Simulation summary

- 4H-CSi (P6_3mc, No. 186), S–O complex (S(C)–O(C)), 4H polytype, charge +1, spin 1/2, on the hexagonal site of C and the hexagonal site of C, about C1 symmetry, nucleus: S with 4 Si at 2.15 to 2.48 Å, part of the defect, 3.61 Å from the atom with the most spin: DD-PBE0 on HSE06 geometries (remark: probably depends on the cell's size; sensitive to the k-mesh; the isotropic part lacks core polarization) isotropic ³³S hyperfine constant 3.08 MHz, anisotropic ³³S hyperfine parameter b (A∥ = a + 2b) 1.39 MHz
- C (Fd-3m), O on C's site next to S on C's site, charge +1, spin 1/2, about Cs symmetry, nucleus: S with 3 C at 1.68 to 1.72 Å, part of the defect, 2.71 Å from the atom with the most spin: HSE06 (remark: the isotropic part lacks core polarization) isotropic ³³S hyperfine constant 26.1 MHz, anisotropic ³³S hyperfine parameter b (A∥ = a + 2b) 2.14 MHz